Computed values

TiSnGe2O8 (space group No. 71) by DFT-LDA (remark: doubtful: it includes the strain energy of another functional's geometry) → ΔH_mix relative to SnGeO4 (Cmmm) and TiGeO4 (Cmmm) 19.63 meV atom⁻¹